Simulation summary

r²SCAN gives the neutral Cu vacancy (V_Cu) in δ-TiCu (32-atom simulation cell) a N(E) within ~0.4 eV of E_F of 1.190 states/eV per atom.